solid Ag3(C5HF6N2)3 (C5HF6N2 has SMILES FC(F)(F)c1cc(C(F)(F)F)[n-]n1), molecular crystal, space group P-1, 2 formula units per primitive cell, an ordered model of a disordered crystal by rev-vdW-DF2 → mean Ag-N bond length 2.084 Å, shortest intermolecular F-F contact 2.70 Å, shortest intermolecular F-C contact 3.02 Å, shortest intermolecular F-H contact 2.60 Å, shortest intermolecular Ag-Ag contact 3.08 Å